{"compound": "rhombohedral lanthanum cobalt oxide", "system": "neutral La vacancy (V_La), 40-atom cell", "method": "DFT (r2SCAN)", "mean outward NN displacement Δr around the defect [angstrom]": 0.141, "maximum host-atom displacement [angstrom]": 0.218}
{"compound": "MoFe4Pt", "space_group": "F-43m, #216", "system": "neutral Fe-on-Pt antisite defect (Fe_Pt), 24-atom cell", "method": "DFT (r2SCAN)", "remark": "doubtful", "mean outward NN displacement Δr around the defect [angstrom]": -0.010, "maximum host-atom displacement [angstrom]": 0.028}
{"compound": "Zr2Ta2MoC5", "space_group": "C2/m, #12", "system": "neutral Zr vacancy (V_Zr), 30-atom cell", "method": "DFT (PBEsol)", "mean outward NN displacement Δr around the defect [angstrom]": 0.029, "maximum host-atom displacement [angstrom]": 0.139}
{"compound": "Li2HgBr4", "space_group": "P-42m, #111", "system": "neutral Br vacancy (V_Br), 28-atom cell", "method": "DFT (r2SCAN)", "mean outward NN displacement Δr around the defect [angstrom]": 0.249, "maximum host-atom displacement [angstrom]": 0.568}
{"compound": "Nb6NiAu", "space_group": "Pm-3", "system": "neutral Au vacancy, 32-atom cell", "method": "DFT (r2SCAN)", "mean outward NN displacement Δr around the defect [angstrom]": -0.064, "maximum host-atom displacement [angstrom]": 0.069}
{"compound": "MgSc6HfN8", "space_group": "C2/m, #12", "system": "neutral Sc vacancy (V_Sc) (site 1 of 3), 48-atom cell", "method": "DFT (r2SCAN)", "mean outward NN displacement Δr around the defect [angstrom]": 0.141, "maximum host-atom displacement [angstrom]": 0.155}
{"compound": "tetragonal CsAgCl2", "system": "neutral Cs vacancy (V_Cs), 32-atom cell", "method": "DFT (r2SCAN)", "mean outward NN displacement Δr around the defect [angstrom]": 0.052, "maximum host-atom displacement [angstrom]": 0.192}
{"compound": "HfTa2Cr8Al", "space_group": "P3m1", "system": "neutral Ta vacancy (next to 3 Al, 12 Cr and 1 Ta), 36-atom cell", "method": "DFT (r2SCAN)", "mean outward NN displacement Δr around the defect [angstrom]": -0.008, "maximum host-atom displacement [angstrom]": 0.031}
{"compound": "Mg3Y3PdCuAl", "space_group": "P3", "system": "neutral Mg vacancy, 27-atom cell", "method": "DFT (r2SCAN)", "mean outward NN displacement Δr around the defect [angstrom]": -0.005, "maximum host-atom displacement [angstrom]": 0.155}
{"compound": "In3Ga4Sb7", "space_group": "P1", "system": "neutral Ga vacancy (site 1 of 4), 28-atom cell", "method": "DFT (r2SCAN)", "mean outward NN displacement Δr around the defect [angstrom]": -0.302, "maximum host-atom displacement [angstrom]": 0.477}
{"compound": "silicon dioxide", "space_group": "P1, #1", "system": "neutral O vacancy (V_O) (site 7 of 8), 24-atom cell", "method": "DFT (PBEsol)", "mean outward NN displacement Δr around the defect [angstrom]": -0.278, "maximum host-atom displacement [angstrom]": 0.311}
{"compound": "Mg2CdZn5O8", "space_group": "P3m1, #156", "system": "neutral Zn vacancy (V_Zn) (site 2 of 5), 64-atom cell", "method": "DFT (r2SCAN)", "mean outward NN displacement Δr around the defect [angstrom]": 0.182, "maximum host-atom displacement [angstrom]": 0.193}
{"compound": "Pt2Pd3Cu", "space_group": "P4/mmm, #123", "system": "neutral Pt vacancy (V_Pt), 54-atom cell", "method": "DFT (r2SCAN)", "mean outward NN displacement Δr around the defect [angstrom]": -0.056, "maximum host-atom displacement [angstrom]": 0.073}
{"compound": "InGaAlP3", "space_group": "Pm, #6", "system": "neutral In vacancy (V_In) (site 1 of 2), 24-atom cell", "method": "DFT (r2SCAN)", "mean outward NN displacement Δr around the defect [angstrom]": -0.054, "maximum host-atom displacement [angstrom]": 0.248}
{"compound": "U2AsN2", "space_group": "P-3m1", "system": "neutral As vacancy, 30-atom cell", "method": "DFT (PBEsol)", "mean outward NN displacement Δr around the defect [angstrom]": 0.061, "maximum host-atom displacement [angstrom]": 0.062}
{"compound": "CdZn3Te4", "space_group": "Pmm2, #25", "system": "neutral Zn vacancy (V_Zn) (site 1 of 2), 32-atom cell", "method": "DFT (r2SCAN)", "mean outward NN displacement Δr around the defect [angstrom]": -0.141, "maximum host-atom displacement [angstrom]": 0.187}
{"compound": "LaV2Si2C", "space_group": "P4/mmm, #123", "system": "neutral C vacancy (Vac_C), 24-atom cell", "method": "DFT (PBEsol)", "mean outward NN displacement Δr around the defect [angstrom]": 0.081, "maximum host-atom displacement [angstrom]": 0.081}
{"compound": "PuPd2Si2", "space_group": "Fmmm, #69", "system": "neutral Si vacancy (V_Si), 30-atom cell", "method": "DFT (PBEsol)", "mean outward NN displacement Δr around the defect [angstrom]": -0.040, "maximum host-atom displacement [angstrom]": 0.086}
{"compound": "MgHfRhGa", "space_group": "F-43m, #216", "system": "neutral Ga vacancy (V_Ga), 32-atom cell", "method": "DFT (r2SCAN)", "mean outward NN displacement Δr around the defect [angstrom]": -0.098, "maximum host-atom displacement [angstrom]": 0.200}
{"compound": "MgRh2Si", "space_group": "Fm-3m, #225", "system": "neutral Rh vacancy (V_Rh), 32-atom cell", "method": "DFT (r2SCAN)", "mean outward NN displacement Δr around the defect [angstrom]": -0.110, "maximum host-atom displacement [angstrom]": 0.250}
{"compound": "LaZnSi", "space_group": "I41md, #109", "system": "neutral Si vacancy (V_Si), 30-atom cell", "method": "DFT (r2SCAN)", "mean outward NN displacement Δr around the defect [angstrom]": 0.089, "maximum host-atom displacement [angstrom]": 0.124}
{"compound": "MgLaNi2Si2", "space_group": "P-3m1, #164", "system": "neutral La vacancy (V_La), 24-atom cell", "method": "DFT (r2SCAN)", "mean outward NN displacement Δr around the defect [angstrom]": 0.003, "maximum host-atom displacement [angstrom]": 0.090}
{"compound": "TiVSi4", "space_group": "C2/m, #12", "system": "neutral Ti vacancy (Vac_Ti), 36-atom cell", "method": "DFT (r2SCAN)", "mean outward NN displacement Δr around the defect [angstrom]": -0.107, "maximum host-atom displacement [angstrom]": 0.213}
{"compound": "Sc2Rh4ZnGa", "space_group": "P4/mmm, #123", "system": "neutral Sc-on-Ga antisite defect (Sc_Ga), 32-atom cell", "method": "DFT (r2SCAN)", "mean outward NN displacement Δr around the defect [angstrom]": 0.024, "maximum host-atom displacement [angstrom]": 0.056}